formula & symmetry & theory & density [g/cm³] & cohesive energy [eV/atom] & states at Fermi level [per eV per atom] \\
\hline
RbEuS$_{2}$ & R$\bar{3}$m, #166 & r2SCAN+rVV10 & 4.39 & 4.20 & 0.66 \\